Simulation summary

When the [Hg(NH3)(H2O)5]²⁺ complex in water (distorted octahedral, S = 0) is calculated with B3LYP-D4/C-PCM with no outer waters, the mercury–ammonia bond length is 2.180 Å, the shortest Hg–Ow bond distance is 2.286 Å and the max. mercury–water bond length r(Hg–Ow) is 2.575 Å.